Calculated properties

* froodite (Bi2Pd), r2SCAN-optimized geometry with lattice parameters b < c < a: r²SCAN + Boltzmann transport with a constant mean free path (remark: this method missed its lab check) direction-averaged ordinary low-field Hall coefficient R_H at 295 K (negative for electrons) 2.22 ×10⁻¹⁰ m³/C